| Compound | Space group | Method | Result |
|---|---|---|---|
| RhPSe | P21/c | DFT-r2SCAN | shortest Rh–P distance 2.31 Å; shortest P–Se distance 2.33 Å |
| CuMgGe2O6 | C2/c | DFT-r2SCAN | shortest Ge–O distance 1.70 Å; shortest Cu–O distance 1.95 Å; shortest Mg–O distance 1.99 Å |